Simulation summary

Ir$_2$CoZn [P4mm]
functional: r2SCAN
density of states N(E) averaged over approximately E$_F$ ± 0.2 eV: 0.773 states/eV per atom
mean magnitude of the group velocity on the Fermi surface: 3.556 10⁵ m/s
electron spin polarization in an energy window around E$_F$: -11.13 %
largest atomic spin magnetic moment: 1.670 μB

ScFeGe [I4/mmm], substitutional Zn on the Ge site, 1 out of 10
functional: r2SCAN
remark: doubtful: it relaxed to a cell whose proportions differ from the given one's by over 8%
energy of substitution: 1.49 eV

IrRhCo$_2$ [I-4m2], neutral vacant Ir site, 36 atoms/cell
functional: r2SCAN
density of states N(E) averaged over approximately E$_F$ ± 0.4 eV: 1.085 states/eV per atom
electron spin polarization in an energy window around E$_F$: -23.86 %
net magnetic moment of the simulation cell (spin only): 45.67 μB
largest atomic spin magnetic moment: 2.127 μB

Sc$_4$CuTe [P2$_1$/m], substitutional P on the Te site, with 25% phosphorus
functional: r2SCAN
density of states N(E) averaged over approximately E$_F$ ± 0.4 eV: 0.956 states/eV per atom

V$_3$RhAu [I4mm]
functional: optB86b-vdW
density of states N(E) averaged over approximately E$_F$ ± 0.4 eV: 0.912 states/eV per atom

MnFe2Pd3Ni3 [R32]
functional: r2SCAN
average volume per atom: 12.9 A^3/atom

SrO$_2$ [Pnma]
functional: PBEsol
strong optical absorption onset E$_{onset}$ at 10 μm⁻¹: 5.456 eV
reflectivity R(λ = 589 nm): 8.275 %
optical constant n at 589 nm: 1.808
k at 589 nm: 0.000
optical constant n at 193 nm: 2.138
k at 193 nm: 0.256

Cu$_2$HgGeSSe$_3$ [Cm], (010) slab, film thickness 8.0 Å
functional: HSE12s
calculated band gap: 2.00 eV

RbK2I3 [Immm]
functional: r2SCAN
calculated smallest direct gap: 4.513 eV

Ca$_3$MgF$_8$ [Pm-3m]
functional: HSE06
remark: doubtful: the cell and its end members may not have kept one structure
mixing energy relative to CaF$_2$ and MgF$_2$ in the Fm-3m structure: 35.65 meV/atom

Sr$_2$Cu$_3$AuSn$_4$ [P1]
functional: SevenNet-0 (machine-learned potential)
B$_0$: 55 GPa

Cd$_2$STe [Pmn2$_1$], (100) slab, film thickness 8.7 Å
functional: HSE06
surface energy γ: 0.26 J m-2

YScPd [Pnma]
functional: MACE-MPA-0 (machine-learned potential)
Hill-averaged shear modulus G$_H$: 21.58 GPa
VRH-averaged elastic modulus E: 58.63 GPa
Poisson's ratio (Voigt–Reuss–Hill average): 0.358
longitudinal wave speed c$_L$ in a polycrystal: 4.131 km s⁻¹
polycrystalline shear wave velocity: 1.942 km s⁻¹
Debye temperature (elastic): 228.0 K

CsVCl$_6$ [F-43m]
functional: HSE06
unit-cell parameter a: 10.43 Å
D$_{calc}$: 2.322 g/cm³
avg. NN distance r$_{NN}$: 2.430 Å
minimum nearest-neighbour distance: 2.248 Å

Pt7Ga2Sn [I4/mmm], (100) surface, 8.1 Å film
functional: PBEsol
workfunction: 5.03 eV

TaWS$_3$Se [Pm], isolated sheet, 2-layer slab
functional: rev-vdW-DF2
density of states N(E) averaged over approximately E$_F$ ± 0.2 eV: 0.389 states/eV per atom

Fe2HfSi2 [Pbcm], (010) surface, 13.9 Å film
functional: PBEsol
remark: doubtful
calculated band gap: 0.00 eV

Sc$_2$WBiO$_8$ [Cmmm]
functional: r2SCAN
unit-cell parameter a: 6.712 Å
b-axis lattice constant: 6.867 Å
lattice parameter c: 6.519 Å
D$_{calc}$: 6.750 g/cm³
avg. NN distance r$_{NN}$: 1.994 Å
minimum nearest-neighbour distance: 1.925 Å

PtCu6 [R-3m]
functional: HSE06
density of states N(E) averaged over approximately E$_F$ ± 0.4 eV: 0.230 states/eV per atom

LiMgCl$_2$Br [P2$_1$/m]
functional: HSE06
unit-cell parameter a: 6.557 Å
b-axis lattice constant: 3.813 Å
lattice parameter c: 9.502 Å
D$_{calc}$: 2.631 g/cm³
avg. NN distance r$_{NN}$: 2.483 Å
∠(a, c) of the conventional cell: 104.7 °

Hf$_2$Se$_3$Te [P3m1], substitutional As on the Te site (site 1 of 2), 1 out of 8
functional: optB88-vdW
density of states N(E) averaged over approximately E$_F$ ± 0.4 eV: 0.166 states/eV per atom

Hf$_2$SnSSe$_5$ [Cm], isolated sheet, 1 layer thick
functional: rVV10
electron affinity: 5.78 eV

RbBrF$_6$ [R-3m]
functional: HSE06
unit-cell parameter a: 7.861 Å
lattice parameter c: 7.779 Å
D$_{calc}$: 3.343 g/cm³
avg. NN distance r$_{NN}$: 2.010 Å
minimum nearest-neighbour distance: 1.863 Å

BeLa$_3$CrS$_7$ [P6$_3$], neutral vacant S site (site 3 of 3), relative to the pure elements, supercell of 24 atoms
functional: r2SCAN+rVV10
remark: not the ground state
formation energy E$_f$: 3.10 eV

AuNiSb [F-43m], Hg substituting for Au, 1 in 8
functional: rev-vdW-DF2
density of states N(E) averaged over approximately E$_F$ ± 0.4 eV: 0.548 states/eV per atom

SrMg$_2$Cu$_2$Sn$_2$ [R-3m], (10-11) slab, film thickness 11.5 Å
functional: optB86b-vdW
remark: doubtful: it includes the strain energy of another functional's geometry
surface energy γ: 1.18 J m-2

Cs$_2$MoOF$_5$, thin film exposing the (100) face, film thickness ~10 Å, {110}-oriented with respect to the parent cubic axes
functional: PBEsol
electron affinity: 3.46 eV

Ta4In [I4/m]
functional: N12-SX
density of states N(E) averaged over approximately E$_F$ ± 0.2 eV: 0.333 states/eV per atom

SrMoNiP$_2$ [I-4m2], neutral vacant P site, 25 atoms/cell
functional: rev-vdW-DF2
density of states N(E) averaged over approximately E$_F$ ± 0.4 eV: 0.626 states/eV per atom

W$_2$RuNi$_2$Si$_4$ [P3m1]
functional: r2SCAN+rVV10
density of states N(E) averaged over approximately E$_F$ ± 0.2 eV: 0.400 states/eV per atom

ScSbSe2Te [Cm], sheet, 3 layers
functional: HSE06+D3(BJ)
calculated band gap: 0.00 eV

B2 RuAl [Pm-3m], Re substituting for Al, 1 in 16
functional: r2SCAN+SOC
energy of substitution: 0.88 eV